First-principles data

the Y-Ag compound Y$_2$Ag (space group Pnma) was studied in r2SCAN, where its magnetization M equals 0.0 μ_B/atom. Ti2Nb2CuZn (space group P4mm) was studied in r2SCAN, where its magnetization M equals 0.0 μ_B/atom. potassium iridium arsenide (K$_3$Ir$_4$As$_4$) (space group I$\bar{4}$3m) was studied in r²SCAN+rVV10, where its magnetization M equals 0.0 μ_B/atom. Within r2SCAN, the Ni-Ru-Zn-Ga compound Ni$_2$RuZnGa$_2$ (space group Amm2) is found to have a magnetization M of 0.0 μ_B/atom.